Simulation summary

According to HSE06, Nb on Hf's site next to Si on Hf's site in monoclinic HfO2 in P21/c (charge -1, spin 1, about C1 symmetry, nucleus: Nb with 7 O at 2.10 to 2.31 Å, part of the defect and with the most spin) (remark: transition-metal guests' couplings missed their lab check; the orbital term is left out, and may be large) has an anisotropic hyperfine constant b of ⁹³Nb (A∥ = a + 2b) of -22.5 MHz.

At the r2SCAN+rVV10 level, the reaction Si-O + H2S → Si-SH + H-O of one molecule with one Si-O bond in Si₃₆O₇₅H₆ model of amorphous SiO₂ with a 1:6 OH-to-Si ratio (for one representative 1.59 Å Si–O bond, attacked Si coordinated by 4 O, leaving O by 2 Si, Si–O–Si angle 172°) (remark: the glass is a bond-switching model) shows a zero-point correction ΔE_ZPE for the intact molecule adjacent to the bond before reaction (vs. isolated molecule and pristine glass) of 0.09 eV.

According to HSE06 ΔSCF on r2SCAN+rVV10 geometries, an Al atom (in CH4Al; bonded to H and C, and to 2 O of the surface) of the adsorbed product of the step O-AlMe(OiPr)* → O-AlHMe* + Me2C=O (earlier: AlMe2(OiPr) monomer binds at O-H and loses Me as CH4) on α-cristobalite SiO2(101) with 4.9 single silanols per nm² (coverage 0.61 per nm²) (remark: its lab check passed, but had no case like this; its calibration, in a metal, may not carry over; the product may have lower forms) has a BE(Al 2p3/2) relative to E_vac of the surface prior to adsorption (single-line experimental calibration) of 79.30 eV.

According to PBEsol on HSE06 geometries, Mn on Ga's site next to P on N's site in wurtzite GaN in P63mc (charge +1, spin 3/2, about Cs symmetry, nucleus: Ga with 4 N at 1.92 to 1.99 Å, 2.92 Å from the atom with the most spin) (remark: the isotropic part lacks core polarization) has an A_iso(⁶⁹Ga) of 21.1 MHz and a ⁶⁹Ga anisotropic hyperfine parameter b (A∥ = a + 2b) of 1.40 MHz.

At the ωB97M-V//r2SCAN+rVV10 level, the etch step HBr(g) → Br (on 2 La) + H (on 1 O), with the surface's La-O formed (HBr splitting its H-Br bond, starting over La and O) on bare hexagonal La2O3(0001) (1.20 nm² cell) (remark: not checked against measurements) shows an adsorption energy E_ads prior to reaction, with negative values for exothermic adsorption of -0.30 eV and an energy change from the separated reactants to the product of -2.13 eV.

At the HISS level, the C_Si–B_Si pair in beta-Si₃N₄ in P6₃/m, hexagonal (total magnetic moment 1 μB for q = -2 and 0 μB for q = -3) (remark: the pair isn't bound at some charges; one vibration describes it poorly; such values missed their lab check) shows a Huang-Rhys parameter for charge state -2, from the relaxed geometry of charge state -3 of 33, a ħω_eff, charge state q = -2, along the -2/-3 configuration coordinate of 82 meV, a Huang-Rhys parameter for charge state -3, from the relaxed geometry of charge state -2 of 22, a ħω_eff, charge state q = -3, along the -2/-3 configuration coordinate of 93 meV and an emission FWHM at 0 K for hole capture in charge state -3 of 0.72 eV.

At the PW6B95-D3(BJ)//ωB97X-D3(BJ) level, the product complex of the gas-phase silylation YCp3 + SiH4 → Y(SiH3)Cp2 + CpH (singlet) (remark: not checked against measurements) shows a relative enthalpy ΔH at 298 K (isolated reactants taken as zero) of 98.5 kJ mol⁻¹.

At the r2SCAN-D4/SMD//B3LYP-D4 level, the oxidation of the Si–Si bond in the silicon cluster model SiH₂F-SiH₃ by ClO⁻ in aqueous solution (stepwise oxidation mechanism, 3 additional explicit waters, etchant concentration 1 mol/L) (remark: this method missed its lab check) shows a Gibbs free energy of the reactant complex relative to the separated reactants at 25 °C of 34.8 kJ mol⁻¹, a Gibbs free energy change for forming the intermediate adduct from the separated reactants at 25 °C of -10.1 kJ mol⁻¹, a Gibbs energy of the second transition state relative to the separated reactants (Si-O forms, Si-Si breaks and O-Cl breaks, 25 °C) of -8.6 kJ/mol and a Gibbs free energy change from the separated reactants to the product complex at 25 °C of -480.0 kJ mol⁻¹.